TiN(111), with a full layer of O in the places of the next N, and H on one O in three versus amorphous SiO2 with 4.1 OH per nm², initial uptake of bis(cyclopentadienyl)dihydridomolybdenum with no inhibitor, precursor at 10 Pa / transition-state theory on optB88-vdW//r2SCAN+rVV10 (no better than guessing on published processes) (remark: r2SCAN+rVV10 missed its lab check on sticking probabilities; first steps on ideal surfaces, not a film's selectivity; one patch of a glass that a learned potential made; the slab has a lower form; this approach missed its lab check on selectivity; uptake on SiO2 may be too high; uptake on oxidised TiN is rough) / base-10 logarithm of the oxidized-TiN-to-SiO<sub>2</sub> uptake rate ratio at 350 °C: -2.2